DFT results

r2SCAN gives KTlZn2P2 (P-3m1, No. 164) a stiffness matrix element C13 of 15.85 GPa, a stiffness matrix element C33 of 54.57 GPa, a stiffness matrix element C44 of 19.36 GPa, an isotropic Poisson ratio (VRH) of 0.232, a longitudinal wave speed cL in a polycrystal of 4.079 km s⁻¹ and a S-wave velocity of the polycrystalline material of 2.409 km s⁻¹. SevenNet-l3i5 (machine-learned potential) gives Au5In (P-62m, No. 189) a lowest zone-center optical phonon frequency (negative if imaginary) of 24.32 cm-1. r2SCAN+rVV10 predicts that Ca2Co3Cd (R-3m, No. 166) (remark: without LO-TO splitting) has a highest optical phonon frequency at Γ of 227 cm-1. r2SCAN gives HgB2GeO6 (R-3, No. 148) (-2.25% (11-20) biaxial strain, out-of-plane dimension fixed) an E_strain of 13.25 meV/atom and a half-trace of the in-plane stress tensor (compression negative) of -9.248 GPa. RPA@r2SCAN gives Mo3Cr5 (P4/mmm, No. 123) an E_form of 0.1 eV per atom. AM05 gives Mn2CoSi3 (Cmmm) (remark: not the ground state; doubtful: it includes the strain energy of another functional's geometry) an E_form of -0.4 eV per atom. r2SCAN predicts that Nb2AlC MAX phase (P63/mmc) has an E_form of -0.6 eV per atom. SevenNet-0 (machine-learned potential) predicts that NiAuSn (F-43m) has an E_form of 0.1 eV per atom. LDA gives K2TaBr6 (Fm-3m) (-1.5% biaxial strain in the (001) plane) a density of states within about 0.2 eV of the Fermi energy of 0.905 states/eV per atom. PBEsol predicts that Co4AgRu5 (P4/mmm) (on the lattice of Co4AgAl5) has a stiffness matrix element C44 of 204.6 GPa and a maximum site-projected spin moment of 1.276 μB. PET-OMat-S (machine-learned potential) gives NbVB2 (P21/m, No. 11) (P21/m ordered phase, 60% dissimilar pairs) a volume of 10 Å³ per atom. r2SCAN predicts that W2MoSi2 (P4/mbm, No. 127) has a volume of 14 Å³ per atom. WC predicts that BaPdO3 (P63/mmc, No. 194) (remark: without LO-TO splitting) has a highest optical phonon frequency at Γ of 597 cm-1. WC gives ZrTaV2O6 (R3, No. 146) a density of states within about 0.2 eV of the Fermi energy of 0.596 states/eV per atom, a spin polarisation near the Fermi level of 14.29 % and a maximum site-projected spin moment of 2.021 μB. HSE06 gives Hf3Pt2NiGe3 (P3m1) an electron effective mass m* of 0.81 m_e. mBEEF gives C24H12Cl4N4O2S8 (P-1) (at 1 GPa) a density of states within about 0.4 eV of the Fermi energy of 0.076 states/eV per atom.